{"formula": "rhombohedral NbAg₆F₁₂", "sg": "R-3, no. 148", "xc": "r2SCAN meta-GGA", "elastic constant (C15) [GPa]": -0.1}
{"formula": "monoclinic NaTa₂Si₂O₁₂P", "sg": "Cc, no. 9", "xc": "r2SCAN meta-GGA", "volume [Å³/atom]": 13.8}